Within DFT-r2SCAN, monoclinic Pb4EuSb3O13 [Cm] is found to have an effective density of states for holes at T = 300 K of 2.1e+20 cm⁻³, a separation of the two highest valence bands in the VBM spin channel of 0.03 eV and a splitting between the highest spin-up and highest spin-down valence states of 0.43 eV.

monoclinic K2YNpSe4 [P2/m] was studied in r2SCAN+rVV10, where its effective density of states for holes at T = 300 K equals 5.8e+19 cm⁻³, its separation of the two highest valence bands in the VBM spin channel equals 0.16 eV and its splitting between the highest spin-up and highest spin-down valence states equals 1.65 eV.

triclinic Ca2Fe22O33 [P1] was studied in r2SCAN+U, where its effective density of states for holes at T = 300 K equals 4.3e+20 cm⁻³, its separation of the two highest valence bands in the VBM spin channel equals 0.01 eV and its splitting between the highest spin-up and highest spin-down valence states equals 0.34 eV.

orthorhombic CrV16O41 [Pmm2] was studied in r2SCAN+U+rVV10, where its effective density of states for holes at T = 300 K equals 2e+20 cm⁻³, its separation of the two highest valence bands in the VBM spin channel equals 0.04 eV and its splitting between the highest spin-up and highest spin-down valence states equals 1.98 eV.

Within r2SCAN+U, triclinic CoNb3(PO4)6 [P1] is found to have an effective density of states for holes at T = 300 K of 1.2e+21 cm⁻³, a separation of the two highest valence bands in the VBM spin channel of 0.00 eV and a splitting between the highest spin-up and highest spin-down valence states of 0.02 eV.

orthorhombic Eu3YV4O16 [C222] was studied in DFT-r2SCAN, where its effective density of states for holes at T = 300 K equals 8.9e+20 cm⁻³, its separation of the two highest valence bands in the VBM spin channel equals 0.00 eV and its splitting between the highest spin-up and highest spin-down valence states equals 0.26 eV.

Within r2SCAN+U+rVV10, triclinic V3OF11 [P1] is found to have an effective density of states for holes at T = 300 K of 2e+21 cm⁻³, a separation of the two highest valence bands in the VBM spin channel of 0.24 eV and a splitting between the highest spin-up and highest spin-down valence states of 2.22 eV.

Within DFT-r2SCAN, orthorhombic SrIn2NpF8 [Pmmm] is found to have an effective density of states for holes at T = 300 K of 1.9e+19 cm⁻³, a separation of the two highest valence bands in the VBM spin channel of 0.41 eV and a splitting between the highest spin-up and highest spin-down valence states of 0.16 eV.